Ni2Sn3 (R-3c, rhombohedral) / DFT-r2SCAN (remark: without LO-TO splitting) / highest optical phonon frequency at Γ: 237 cm^-1
BaSrCuGe (R3m) / DFT-PBEsol (remark: without LO-TO splitting) / highest optical phonon frequency at Γ: 182 cm^-1
CaNiSi2 (Cmcm, orthorhombic) / SevenNet-l3i5 (machine-learned potential) (remark: without LO-TO splitting) / highest optical phonon frequency at Γ: 410 cm^-1
Cu7In6 (R-3m, rhombohedral) / DFT-PBEsol (remark: without LO-TO splitting) / highest optical phonon frequency at Γ: 223 cm^-1
Pt5Zn (P4/mmm, tetragonal) / DFT-PBEsol (remark: without LO-TO splitting) / highest optical phonon frequency at Γ: 215 cm^-1
Cd4HgSSe4 (Imm2, orthorhombic) / PET-OMat-S (machine-learned potential) (remark: without LO-TO splitting) / highest optical phonon frequency at Γ: 233 cm^-1
TaPt2Se3Te3 (Cm) / DFT-PBEsol (remark: without LO-TO splitting) / highest optical phonon frequency at Γ: 250 cm^-1
HfZr3S8 (R-3m, rhombohedral) / rev-vdW-DF2 (remark: without LO-TO splitting) / highest optical phonon frequency at Γ: 321 cm^-1
TiMo8 (I4/mmm, tetragonal) / DFT-PBEsol (remark: without LO-TO splitting) / highest optical phonon frequency at Γ: 284 cm^-1
MnIr2Ni6 (P-1, triclinic) / DFT-PBEsol (remark: not the ground state; without LO-TO splitting) / highest optical phonon frequency at Γ: 272 cm^-1
Au3In2Bi2 (C2/m, monoclinic) / DFT-PBEsol (remark: without LO-TO splitting) / highest optical phonon frequency at Γ: 133 cm^-1
Sc3CoZn2 (P4/mmm, tetragonal) / DFT-PBEsol (remark: without LO-TO splitting) / highest optical phonon frequency at Γ: 278 cm^-1